ZrTi2Pd9 [P4/mmm, no. 123] | r²SCAN | density of states at the Fermi level 0.30 per eV per atom
La2Au3Al4Si2 [Cmmm, no. 65] | r²SCAN | number of 5d electrons per lanthanum atom in filled states 2.2 | occupied La 5d band centre relative to E_F -2.41 eV | number of 4f electrons per lanthanum atom in filled states 0.2 | occupied La 4f band centre relative to E_F -1.91 eV | number of 5d electrons per gold atom in filled states 9.5 | occupied Au 5d band centre relative to E_F -5.84 eV
Rb3U3Ge2O13 [P-62c, no. 190] | r²SCAN+U | ab-plane effective electron mass 8.5 m_e | m_e*[001] 6.5 m_e
CaIrGe2 [Cmcm, no. 63] | r²SCAN | mean ε2 over 800–2500 nm (interband only, no Drude term) 23
YbIrSn [P-62m, no. 189] | r²SCAN | reflectivity (450 nm) 43 % | reflectivity (550 nm) 50 % | reflectivity (633 nm) 55 % | reflectivity (650 nm) 55 %
VRuIrGa [F-43m, no. 216] | r²SCAN | interband contribution to ε_2 at 3 eV 32 | interband contribution to ε_2 at 5 eV 11
AgZn6Al2 [C2/m, no. 12] | r²SCAN | bulk modulus B_0 69 GPa
Zn2Ga10Sn [Fmmm, no. 69] | r²SCAN | optical dielectric constant (real part, 633 nm) -53 | imaginary dielectric function ε_2(633 nm) 23
CrMnCoSi [F-43m] | r²SCAN | calculated E_g (insulating spin channel) 1.28 eV
TaAl12 [Im-3, no. 204] | r²SCAN | reflection dip wavelength λ_dip 540 nm | reflectance at the local minimum of the reflection spectrum 69 %
Fe2Ge3O8 [C2/m, no. 12] | r²SCAN+U | atomic volume 10.6 Å³ per atom
VNiAs [Pnma] | r²SCAN | density of states at the Fermi level 0.41 per eV per atom
KVOF4 [P2_1/c, no. 14] | r²SCAN | elastic stiffness constant C46 1.0 GPa
ZnFeGeO4 [P4_122, no. 91] | r²SCAN+U | energy above the convex hull 22 meV atom⁻¹ | calculated density 5.81 g cm⁻³
Ni7GaAs2 [I4/mmm] | r²SCAN | mean Ni Bader volume 11.6 Å³ | mean Ga Bader volume 11.3 Å³ | mean As Bader volume 15.3 Å³
NpRh3Zn2 [P-3m1] | r²SCAN | mean ε2 over 800–2500 nm (interband only, no Drude term) 35
PaS3 [P2_1/m, no. 11] | r²SCAN+rVV10 | mean Pa Bader volume 18.1 Å³ | mean S Bader volume 24.4 Å³
Sr2RuIrSi2 [P-4m2, no. 115] | r²SCAN | mean Sr Bader volume 25.6 Å³ | mean Ru Bader volume 19.9 Å³ | mean Ir Bader volume 23.9 Å³ | mean Si Bader volume 26.6 Å³
MgAu5Bi [P4/mmm, no. 123] | r²SCAN | mean Mg Bader volume 5.5 Å³ | mean Au Bader volume 22.0 Å³ | mean Bi Bader volume 26.8 Å³
Ac2NiMnO6 [C2/m, no. 12] | r²SCAN+U | number of 3d electrons per nickel atom in filled states 8.1 | nickel 3d band centre (filled states only, valence band top at zero) -3.02 eV | number of 3d electrons per manganese atom in filled states 4.8 | manganese 3d band centre (filled states only, valence band top at zero) -4.05 eV | number of 6d electrons per actinium atom in filled states 1.0 | actinium 6d band centre (filled states only, valence band top at zero) -3.05 eV
Ce3TiSb5 [P6_3/mcm, no. 193] | r²SCAN+rVV10 | ρ × λ (worst axis) 54.6 ×10⁻¹⁶ Ω m² | spin polarisation of the current -20 %
ordered RbMg0.25Cd0.75Cl3 [Im-3m, no. 229] | r²SCAN + SOC | SOC-corrected r2SCAN band gap 3.00 eV
SrPdAgSb2 [I-4m2, no. 119] | r²SCAN+rVV10 | number of 4d electrons per palladium atom in filled states 9.5 | occupied Pd 4d band centre relative to E_F -2.99 eV | number of 4d electrons per silver atom in filled states 9.8 | occupied Ag 4d band centre relative to E_F -5.47 eV | number of 5s electrons per antimony atom in filled states 1.7 | occupied Sb 5s band centre relative to E_F -9.98 eV
C20H28MnNa2O26 [C2/m, no. 12] | r²SCAN+U+rVV10 | energy above the convex hull 91 meV atom⁻¹ | calculated density 1.82 g cm⁻³
chromium(III) tetraphosphate [P2_1/c, no. 14] | r²SCAN+U | number of 3d electrons per chromium atom in filled states 4.0 | chromium 3d band centre (filled states only, valence band top at zero) -2.35 eV | number of 3p electrons per phosphorus atom in filled states 1.1 | phosphorus 3p band centre (filled states only, valence band top at zero) -6.44 eV | number of 2p electrons per oxygen atom in filled states 5.0 | oxygen 2p band centre (filled states only, valence band top at zero) -3.84 eV
CaY4Al5 [P4/mmm, no. 123] | r²SCAN | ρ × λ (worst axis) 46.0 ×10⁻¹⁶ Ω m²
Ba3FeSbO7 [I4mm] | r²SCAN+U | total magnetic moment per atom 0.00 μB per atom
zinc disulfate [P-1, no. 2] | r²SCAN | number of 3d electrons per zinc atom in filled states 10 | zinc 3d band centre (filled states only, valence band top at zero) -3.59 eV | number of 3p electrons per sulfur atom in filled states 1.3 | sulfur 3p band centre (filled states only, valence band top at zero) -6.46 eV | number of 2p electrons per oxygen atom in filled states 4.9 | oxygen 2p band centre (filled states only, valence band top at zero) -3.10 eV
Cu3TeS4 [Pmn2_1, no. 31] | r²SCAN | first-neighbor distance r(Cu–S) 2.24 angstrom | first-neighbor distance r(Te–S) 2.53 angstrom
Ti2CoGe2 [C2/m] | r²SCAN | atomic volume 14.7 Å³ per atom
Y6Pt2Zn [Immm, no. 71] | r²SCAN | ρ × λ (worst axis) 33.6 ×10⁻¹⁶ Ω m²
C19H18N2O [Cc, no. 9] | r²SCAN+rVV10 | EFG V_zz (O) -14.1 ×10²¹ V/m² | EFG asymmetry parameter η at the O site 0.50 | abs(C_Q) for O 8.76 MHz | highest nuclear quadrupole resonance frequency of oxygen 2.52 MHz